formula & symmetry & system & lab value & theory & remark & result \\
\hline
tetragonal BaFeP & P4/nmm & - & - & PBEsol & - & bulk modulus 38 GPa \\
(11$\bar{2}$0) trigonal Co$_2$NiRh surface & P3m1 & t$_{film}$ = 5.1 Å & - & r²SCAN & - & work function 4.44 eV \\
(1 1 0) triclinic HfNZr$_4$ surface & P$\bar{1}$ & t$_{film}$ = 11.1 Å & - & PBEsol & - & work function 3.59 eV \\
trigonal Ga$_2$In$_6$Se$_5$Te$_3$ & P3m1 & Vac$_{\mathrm{Se}}^{×}$ (site 4 of 5), 48 atoms/cell & - & HSE06+D3(BJ) & - & calculated widest gap near the Fermi level 0.584 eV; calculated gap between filled and empty levels 0.584 eV \\
Co2Ni3Cu2 & Cm & - & - & HSE06 & - & magnetic moment 0.95 μB per atom \\
tetragonal AlPt$_3$ & I4/mcm & W$_{\mathrm{Pt}}$ (site 1 of 2), site fraction 1/24 & - & LDA & - & density of states within about 0.4 eV of the Fermi level 0.527 states/eV per atom \\
orthorhombic In$_2$P$_4$Sr$_3$ & Pnnm & - & - & HSE06 & - & volume 27.0 Å³ per atom \\
BaNiO3 & P63mc & Al substituting for Ni, 1 in 6 & - & vdW-DF2 & - & net spin moment of the cell 0.959 μB; largest spin moment on one atom 0.079 μB \\
tetragonal I$_2$O$_2$Sr$_2$Zn & I4/mmm & 2D slab, 1-layer-thick film & - & EV93 & - & calculated band gap 1.81 eV \\
Hf$_5$Rh$_4$Ru & - & slab model of the (110) surface, t ≈ 9 Å, outermost Rh atoms replaced with Ni & - & HSE06 & - & density of states within about 0.2 eV of the Fermi level 0.663 states/eV per atom \\
L12 Co$_3$Ti & - & Ge$_{\mathrm{Ti}}$, 25% Ge-doped & - & PBEsol & - & density of states within about 0.4 eV of the Fermi level 1.348 states/eV per atom; spin polarisation near the Fermi level -8.31 %; net spin moment of the cell 1.673 μB; largest spin moment on one atom 0.159 μB \\
monoclinic Co$_2$Hf$_3$Si$_4$ & C2/m & - & - & WC & - & density of states within about 0.4 eV of the Fermi level 0.565 states/eV per atom \\
HIOPb & - & 2D slab & - & TASK & - & ionization energy 6.09 eV \\
monoclinic Au$_4$Pd$_2$Ti & C2/m & - & - & mBEEF & doubtful: it includes the strain energy of another functional's geometry & formation energy -0.40 eV per atom \\
rhombohedral InSc$_2$Se & R$\bar{3}$m & - & - & r²SCAN & - & density of states within about 0.4 eV of the Fermi level 0.476 states/eV per atom \\
monoclinic Pt$_3$S$_2$Se$_6$Sn & Pm & - & - & LDA & doubtful: it includes the strain energy of another functional's geometry & formation energy -0.41 eV per atom \\
hexagonal CuGa$_2$Ti$_6$ & P$\bar{6}$2m & Hf$_{\mathrm{Ti}}$ (12-fold site), site fraction 1/18 & - & HISS & - & density of states within about 0.4 eV of the Fermi level 0.676 states/eV per atom \\
W2Mo2S5Te3 & P3m1 & - & - & HSE06 & - & calculated widest gap near the Fermi level 0.463 eV; calculated gap between filled and empty levels 0.463 eV \\
trigonal Au$_4$Ga$_2$Mg$_2$Sr$_3$ & P$\bar{3}$m1 & Ga$_{\mathrm{Mg}}^{×}$, 33 atoms/cell & - & WC & - & density of states within about 0.4 eV of the Fermi level 0.530 states/eV per atom \\
Sr2Bi2Cu2S4TeSe & Amm2 & - & - & HSE06 & - & calculated band gap 1.50 eV \\
tetragonal plumbous oxide & - & - & band gap 1.92 eV (α-PbO litharge, tetragonal) & LC-ωPBE & - & calculated widest gap near the Fermi level 6.120 eV; calculated gap between filled and empty levels 6.120 eV \\
tetragonal AgNiSc$_2$ & P4/mmm & - & - & PBEsol & - & density of states within about 0.4 eV of the Fermi level 0.786 states/eV per atom \\
rhombohedral BaGa$_4$Pt$_2$Rh & R$\bar{3}$m & Pd$_{\mathrm{Rh}}$, site fraction 1/4 & - & r²SCAN & - & substitution energy 0.10 eV \\
RhHg2 & P4/mmm & neutral Hg-on-Rh antisite, 24-atom cell & - & r²SCAN & - & density of states within about 0.4 eV of the Fermi level 0.360 states/eV per atom \\
orthorhombic PtSi & Pnma & Zr substituting for Pt, 6.25% Zr & - & r2SCAN+SOC & - & density of states within about 0.4 eV of the Fermi level 0.283 states/eV per atom \\
orthorhombic Ge$_6$Nb$_2$Ti & C222 & - & - & r²SCAN & - & density of states within about 0.4 eV of the Fermi level 0.310 states/eV per atom \\
TaAg3 & P4/mmm & - & - & SCAN & - & reflectance at 589 nm 58.92 %; refractive index at 589 nm 2.845; extinction coefficient at 589 nm 3.594; refractive index at 193 nm 1.199; extinction coefficient at 193 nm 1.943 \\
monoclinic Al$_3$NbRu$_6$Ti$_2$ & C2/m & Vac$_{\mathrm{Al}}^{×}$ (site 2 of 2), 24 atoms/cell & - & r²SCAN & - & density of states within about 0.4 eV of the Fermi level 0.754 states/eV per atom \\
hexagonal Ir$_3$Ru$_3$V$_2$ & P$\bar{6}$m2 & - & - & PBEsol & - & density of states within about 0.4 eV of the Fermi level 1.047 states/eV per atom \\
WReS2Se2 & Cm & - & - & r2SCAN+rVV10 & - & reflectance at 589 nm 32.55 %; refractive index at 589 nm 3.516; extinction coefficient at 589 nm 0.678; refractive index at 193 nm 1.989; extinction coefficient at 193 nm 2.321 \\
rhombohedral AlBaPd$_2$ & R$\bar{3}$m & Vac$_{\mathrm{Pd}}^{×}$, 52-atom cell, μ$_i$ = μ$_i$(pure element) & - & PBEsol & - & formation energy 1.42 eV \\
orthorhombic Ag$_3$AsS$_4$ (silver tetrathioarsenate) & Pmn2$_1$ & Nb$_{\mathrm{Ag}}$ (site 2 of 2), site fraction 1/12 & - & GW (G0W0 from PBEsol) & - & calculated gap between filled and empty levels 0.516 eV \\